compound, space group, functional, modulus of elasticity in shear [GPa], E [GPa]
LaMo2Si2C, P4/mmm, r²SCAN, 109, 270